DD-PBE0 gives C4F12P2 (space group P-1) (pressure: 1 GPa) a theoretical band-gap energy of 7.18 eV.
MACE-MPA-0 (machine-learned potential) predicts that Sr4SnTe5 (space group I4/mmm) (ε_[001] = +0.75%, uniaxial) has a V/N of 37.2 A^3/atom.